{"formula": "Cr5S8", "sg": "No. 12", "xc": "PBEsol+DMFT", "remark": "not the ground state", "largest paramagnetic-state d-shell local moment at long times [μB]": 2.760, "largest instantaneous d-shell moment m_inst [μB]": 3.087}
{"formula": "Ti3CrC2N2", "sg": "No. 99", "case": "B atom occupying a C lattice site (next to 1 Cr and 5 Ti), 1-in-8 replacement", "xc": "PBEsol+DMFT", "largest paramagnetic-state d-shell local moment at long times [μB]": 2.405, "largest instantaneous d-shell moment m_inst [μB]": 2.789}